| Compound | System | Method | Remark | Result |
|---|---|---|---|---|
| methylated amorphous SiO2 (a model of SiOCH), with 2.8 Si-CH3 and 1.4 OH per nm² | reaction O-H* + Ir(MeCp)(chd) → O-Ir(chd)* + MeCpH (Ir(MeCp)(chd) = (1,3-cyclohexadiene)(methylcyclopentadienyl)iridium), 1.45 nm² cell | optB88-vdW//r2SCAN+rVV10 | r2SCAN+rVV10 missed its lab check on barriers; one patch of a glass that a learned potential made; the slab may have a lower form | surface reaction barrier starting from the adsorbed state 1.39 eV; transition-state energy relative to the separated reactants 0.42 eV |
| amorphous Al$_{2}$O$_{3}$ surface with an OH density of 7.2 nm⁻² | reaction SiPh(OMe)3 → SiPh(OMe)2* + OMe* (with one of the surface's OH pulled off it and onto the Si, so that the unit has no bond to the surface; SiPh(OMe)3 = trimethoxy(phenyl)silane), 2.22 nm² surface unit cell | ωB97M-V//r2SCAN+rVV10 | r2SCAN+rVV10 missed its lab check on barriers; a higher saddle may lie on the way; one patch of a glass that a learned potential made; the slab has a lower form | surface reaction barrier starting from the adsorbed state 1.18 eV; transition-state energy relative to the separated reactants -0.60 eV |
| clean (100)-oriented TiN surface | reaction NiCp2 → Ni(C5H5)* + C5H5* (NiCp2 = bis(cyclopentadienyl)nickel), 1.16 nm² surface unit cell | rev-vdW-DF2//r2SCAN+rVV10 | r2SCAN+rVV10 missed its lab check on barriers; from a constrained structure, not a true saddle; the adsorbed molecule has a nearly broken bond | surface reaction barrier starting from the adsorbed state 0.42 eV |
| amorphous Si3N4 with 4.3 NH2 and 4.3 NH per nm² | reaction N-H* + Mn(iPr-amd)2 → N-Mn(iPr-amd)* + HiPr-amd (Mn(iPr-amd)2 = bis(N,N'-diisopropylacetamidinato)manganese), 2.33 nm² cell | rev-vdW-DF2//r2SCAN+rVV10 | r2SCAN+rVV10 missed its lab check on barriers; a higher saddle may lie on the way; its edge-sharing tetrahedra may be unusually reactive; one patch of a glass that a learned potential made; the adsorbed molecule has a nearly broken bond; the slab has a lower form | surface reaction barrier starting from the adsorbed state 0.13 eV |
| Ru (0001), bare | reaction C7H5O* + H2 → benzaldehyde + H* at a full inhibitor layer of benzaldehyde (bound by benzaldehyde → C7H5O* + ½ H2; 2.5 per nm²), 1.57 nm² surface unit cell | optB88-vdW//r2SCAN+rVV10 | r2SCAN+rVV10 missed its lab check on layers' densities and losses; includes a rearrangement of the surface | surface reaction barrier starting from the adsorbed state 0.12 eV |
| (2×1)-reconstructed Si(100) with each dimer capped by one OH and one H (OH groups all on the same side of the row) | reaction O-H* + Ru(tmm)(CO)3 → O-Ru(CO)3(tmm·H)* (Ru(tmm)(CO)3 = tricarbonyl(trimethylenemethane)ruthenium), 1.18 nm² surface unit cell | rev-vdW-DF2//r2SCAN+rVV10 | r2SCAN+rVV10 missed its lab check on barriers | surface reaction barrier starting from the adsorbed state 0.98 eV; transition-state energy relative to the separated reactants 0.47 eV |
| 0.50 ML O/W(110) in the (2×1) phase (3-fold hollow sites) | reaction MoOCl4 → MoOCl3* + Cl*, 1.13 nm² surface unit cell | optB88-vdW//r2SCAN+rVV10 | r2SCAN+rVV10 missed its lab check on barriers; a structure isn't fully relaxed; includes a rearrangement of the surface | surface reaction barrier starting from the adsorbed state 0.01 eV |
| Si$_{0.5}$Ge$_{0.5}$(100)-(2×1) with the dangling bond of each dimer atom saturated by one H | reaction Si-H* + HfCp(NMe2)3 → Si-NMe2* + HfH(C5H5)(NMe2)2 (HfCp(NMe2)3 = (cyclopentadienyl)tris(dimethylamido)hafnium), 1.22 nm² surface unit cell | ωB97M-V//r2SCAN+rVV10 | r2SCAN+rVV10 missed its lab check on barriers; one random arrangement of the alloy | surface reaction barrier starting from the adsorbed state 0.93 eV; transition-state energy relative to the separated reactants 0.12 eV |
| clean C54-TiSi$_{2}$(001) | reaction C2H3O2* + H2O → AcOH + OH* at a full inhibitor layer of acetic acid (bound by AcOH → C2H3O2* + H*; 3.2 per nm²), 1.57 nm² surface unit cell | r2SCAN+rVV10 | this method missed its lab check on layers' densities and losses; includes a rearrangement of the surface; the slab has a lower form | surface reaction barrier starting from the adsorbed state 0.72 eV |
| Cu (111), bare | reaction C4H9S* → C4H8S + H* at a full inhibitor layer of diethyl sulfide (bound by Et2S → C4H9S* + ½ H2; 2.7 per nm²), 1.48 nm² surface unit cell | optB88-vdW//r2SCAN+rVV10 | r2SCAN+rVV10 missed its lab check on layers' densities and losses | activation energy 1.29 eV; ΔE$_{rxn}$ to the adsorbed products 0.49 eV; energy of reaction to the separated products 1.38 eV; desorption energy of the gaseous by-product 0.89 eV |
| aminated m-HfO$_{2}$(001) with 3.8 bridging NH$_{2}$/nm² and 3.8 bridging OH/nm² | reaction O-H* + Ru(tmm)(CO)3 → O-Ru(CO)3(tmm·H)* (Ru(tmm)(CO)3 = tricarbonyl(trimethylenemethane)ruthenium), 1.06 nm² surface unit cell | ωB97M-V//r2SCAN+rVV10 | r2SCAN+rVV10 missed its lab check on barriers; a lower path may exist; a lower, reacted state exists; crowded by its periodic images; the slab has a lower form | surface reaction barrier starting from the adsorbed state 2.77 eV |
| Mo (110), bare | reaction Ru(cymene)(chd) → Ru(cymene)* + chd* (Ru(cymene)(chd) = (1,3-cyclohexadiene)(p-cymene)ruthenium), 1.12 nm² surface unit cell | RPBE//r2SCAN+rVV10 | r2SCAN+rVV10 missed its lab check on barriers; a higher saddle may lie on the way; crowded by its periodic images; the adsorbed molecule has a nearly broken bond | surface reaction barrier starting from the adsorbed state 2.13 eV |
| wz-CoO(0001) with 5.7 bridging OH nm⁻², as a model of the native oxide on cobalt | reaction O-H* + SiMe2(NMe2)2 → O-SiMe2(NMe2)* + HNMe2 (SiMe2(NMe2)2 = bis(dimethylamino)dimethylsilane), 1.40 nm² surface unit cell | optB88-vdW//r2SCAN+rVV10 | r2SCAN+rVV10 missed its lab check on barriers; a lower path may exist; includes a rearrangement of the surface; this method nearly closes the oxide's gap | surface reaction barrier starting from the adsorbed state 0.80 eV |
| bare cubic TaN(100), distorted | reaction HfCl4 → HfCl3* + Cl* at a full inhibitor layer of acetic acid (bound by AcOH → C2H3O2* + ½ H2; 5.2 per nm²), 1.54 nm² cell | optB88-vdW//r2SCAN+rVV10 | not checked against measurements; its electronic state is in doubt; the ideal slab's distortion is peculiar to this cell | surface reaction barrier starting from the adsorbed state 1.76 eV |